Crystal; Symmetry; Functional; ρ [g/cm^3]; Decomposition energy ΔEd (compound minus competing phases) [meV atom⁻¹]; Electronic density of states at the Fermi level N(EF) [per eV per atom]
Sm3Rh4As4; Immm; r2SCAN; 9.16; 26; 0.33